MACE-MPA-0 (machine-learned potential) gives orthorhombic Li$_3$InO$_2$ (space group Cmme, orthorhombic) (remark: doubtful: it relaxed to a cell whose proportions differ from the given one's by over 8%) a highest zone-centre vibration of the computed cell of 749.0 cm⁻¹.